DFT results

According to r2SCAN meta-GGA, ScRh₃V₄O₁₆ (space group C2/m, monoclinic) has a density of 4.62 g/cm³ and a cohesive energy of 5.69 eV/atom. At the r2SCAN meta-GGA level, delafossite copper scandium oxide (space group R-3m, rhombohedral) shows a density of 4.59 g/cm³, an energy above competing phases of 10 meV/atom and a cohesive energy of 5.99 eV/atom.